Calculated properties

At the DFT (r2SCAN) level, chromium aluminum carbide (Cr4AlC3) [P63/mmc, No. 194] shows a magnetic moment of 0.00 μ_B/atom.
According to r2SCAN+rVV10, SiBOF5 [P21/m] has a magnetic moment of 0.00 μ_B/atom.
According to DFT (r2SCAN), intermetallic TaNbOs8 [P4/m, No. 83] has a magnetic moment of 0.00 μ_B/atom.
According to r2SCAN+U, Fe3ScO6 [P21] has a magnetic moment of 0.00 μ_B/atom.
According to r2SCAN+rVV10, cobalt rhodium zirconium telluride (CoRhZrTe6) [P3m1, No. 156] has a magnetic moment of 0.00 μ_B/atom.
As measured, NiFe1.50Al0.50O4 (alloy, Fd-3m) has a saturation moment per atom of 0.0629 μB (annealed, extrapolated to 0 K). According to r2SCAN+U, nickel iron aluminum oxide (Ni2Fe3AlO8) [Imma, No. 74] has a magnetic moment of 0.00 μ_B/atom.
At the r2SCAN+rVV10 level, intermetallic Li3In3Sn5 [P-43m, No. 215] shows a magnetic moment of 0.00 μ_B/atom.
According to r2SCAN+rVV10, silver selenide (Ag4Se) [P-3m1, No. 164] has a magnetic moment of 0.00 μ_B/atom.